1. wurtzite AlN (P63mc), C on Al's site, charge +2, spin 1/2, about Cs symmetry, nucleus: Al with 4 N at 1.87 to 1.90 Å, 1.9 Å from the atom with the most spin: r2SCAN on HSE06 geometries quadrupole coupling eQVzz/h of ²⁷Al 5.08 MHz, net spin on the atom (in its Voronoi cell) 0.000 electrons
2. α-Al2O3 (R-3c), interstitial O, charge -1, spin 1/2, about C2 symmetry, nucleus: Al with 6 O at 1.86 to 2.03 Å, 2.48 Å from the atom with the most spin, mean of 2 alike: DD-PBE0 on HSE06 geometries (remark: this charge is never the stable one) quadrupole coupling eQVzz/h of ²⁷Al 5.58 MHz, net spin on the atom (in its Voronoi cell) 0.001 electrons